Calculated properties

formula, symmetry, system, functional, remark, ²⁹Si isotropic hyperfine coupling constant [MHz], ²⁹Si anisotropic hyperfine parameter b (with A∥ = a + 2b) [MHz]
diamond cubic silicon, "Fd-3m, cubic", "pair made of a N interstitial defect and a C substitutional, charge 0, spin 1/2, about C1 symmetry, nucleus: Si with 4 Si at 2.36 to 2.45 Å, 3.37 Å from the atom with the most spin", DD-PBE0 on HSE06 geometries, the isotropic part lacks core polarization, -68.8, 2.29